DFT results

Q: What does r²SCAN+rVV10 give for the reaction O-Ta(NMe2)4* → O-TaH(NMe2)3* + MeN=CH2 (β-hydride elimination; following O-H* + Ta(NMe2)5 → O-Ta(NMe2)4* + HNMe2; the grafted Ta is bonded to one O of the surface) on α-cristobalite SiO2(101) with 4.9 single silanols per nm² (1.63 nm² cell) (remark: the saddle may be that of another motion; so low a frequency is only rough)?
A: The lower limit on νi of the TS imaginary mode is 176 cm-1.

Task: estimate the r²SCAN+rVV10 result for the etch step (*Si)GeF3 → *SiF + GeF2(g) (GeF2 leaving) on Si(111), with one H on each top Si atom (1.15 nm² cell) (remark: so low a frequency is only rough).
Answer: lower limit on the imaginary-mode frequency νi at the saddle point 197 cm-1

Q: What does r²SCAN+rVV10 give for the etch step *OH + *OH → *O + H2O(g) (H2O forming from OH and a neighbouring OH; once the site has reacted with 2 HCl) on β-Ga2O3(010) surface without terminating groups (1.37 nm² cell) (remark: the saddle covers only a later part of the step; the surface is metastable, as it has a lower form; so low a frequency is only rough)?
A: The lower limit on the imaginary-mode frequency νi at the saddle point is 137 cm-1.

Q: What does r²SCAN+rVV10 give for the etch step SF4(g) → F (on 1 Ge) + SF3 (on 1 Ge) (SF4 breaking its S-F bond) on bare Ge(111), with adatoms and rest atoms (2×2) (1.66 nm² cell) (remark: so low a frequency is only rough)?
A: The lower limit on the imaginary-mode frequency νi at the saddle point is 122 cm-1.